Task: estimate the r2SCAN meta-GGA result for TaGa (Cmmm).
Answer: net magnetic moment 0.00 μB per atom

Task: estimate the r²SCAN+rVV10 result for stannite Cu2HgSiTe4 (I-42m).
Answer: net magnetic moment 0.00 μB per atom

Q: What does r2SCAN meta-GGA give for Mg2ZnAs2 (P3m1)?
A: The net magnetic moment is 0.00 μB per atom.

Q: What does r2SCAN meta-GGA give for Li2ScZn4 (I4/mmm)?
A: The net magnetic moment is 0.00 μB per atom.

Q: What does r2SCAN meta-GGA give for CaLa2Bi2 (P4/mbm)?
A: The net magnetic moment is 0.00 μB per atom.

Task: estimate the r2SCAN meta-GGA result for Co3InSn2 (P6/mmm).
Answer: net magnetic moment 0.00 μB per atom

Q: What does r2SCAN meta-GGA give for CaPdCu4 (P-6m2)?
A: The net magnetic moment is 0.00 μB per atom.

Task: estimate the r2SCAN meta-GGA result for alpha-tungsten monoboride.
Answer: net magnetic moment 0.00 μB per atom

Task: estimate the r2SCAN meta-GGA result for NaCaSi2 (Cmcm).
Answer: net magnetic moment 0.00 μB per atom

Task: estimate the r2SCAN meta-GGA result for MnNi5 (Cmmm).
Answer: net magnetic moment 1.17 μB per atom

Task: estimate the r2SCAN meta-GGA result for La3AsO6 (Cmc21).
Answer: net magnetic moment 0.00 μB per atom

Q: What does r2SCAN meta-GGA give for α-aluminum arsenate?
A: The net magnetic moment is 0.00 μB per atom.

Q: What does r2SCAN meta-GGA give for MgZn2Te3 (Cc)?
A: The net magnetic moment is 0.00 μB per atom.

Task: estimate the r2SCAN meta-GGA result for Cu3FeS4 (I-42m).
Answer: net magnetic moment 0.38 μB per atom

Task: estimate the r2SCAN meta-GGA result for Pa3Al (Pm-3m).
Answer: net magnetic moment 0.00 μB per atom

Q: What does r2SCAN meta-GGA give for MAX-phase Ti2GeC?
A: The net magnetic moment is 0.00 μB per atom.

Task: estimate the r²SCAN+rVV10 result for Ca2SF2 (P-3m1).
Answer: net magnetic moment 0.00 μB per atom

Task: estimate the r²SCAN+rVV10 result for Cu2SnTe3 (Imm2).
Answer: net magnetic moment 0.00 μB per atom

Task: estimate the r2SCAN meta-GGA result for FeCo4Ni7 (P-1).
Answer: net magnetic moment 1.28 μB per atom

Task: estimate the r2SCAN meta-GGA result for La2Sn2O7 (P21/c).
Answer: net magnetic moment 0.00 μB per atom

Q: What does r²SCAN+rVV10 give for sodium selenite (P21/c)?
A: The net magnetic moment is 0.00 μB per atom.

Task: estimate the r2SCAN meta-GGA result for ZrNiAl (P-62m).
Answer: net magnetic moment 0.00 μB per atom

Task: estimate the r2SCAN meta-GGA result for Mn5Si3-type Zr5Si3.
Answer: net magnetic moment 0.00 μB per atom

Q: What does r²SCAN+rVV10 give for Ga2SbAs (I-42d)?
A: The net magnetic moment is 0.00 μB per atom.

Q: What does r2SCAN meta-GGA give for ZrRhGa (P-62m)?
A: The net magnetic moment is 0.00 μB per atom.

Q: What does r2SCAN meta-GGA give for NaCl-type protactinium monocarbide?
A: The net magnetic moment is 0.00 μB per atom.

Q: What does r2SCAN meta-GGA give for Fe4Co5 (I4/mmm)?
A: The net magnetic moment is 2.32 μB per atom.

Task: estimate the r2SCAN meta-GGA result for Ni3FeS4 (P-43m).
Answer: net magnetic moment 0.02 μB per atom

Task: estimate the r2SCAN meta-GGA result for Pd13Au3 (Amm2).
Answer: net magnetic moment 0.25 μB per atom

Task: estimate the r2SCAN meta-GGA result for Ti3V2Ge3 (P63/mcm).
Answer: net magnetic moment 0.00 μB per atom

Task: estimate the r2SCAN meta-GGA result for Sc3Ni2In4 (P-6).
Answer: net magnetic moment 0.00 μB per atom

Task: estimate the r2SCAN meta-GGA result for YAlTe3 (Pnma).
Answer: net magnetic moment 0.00 μB per atom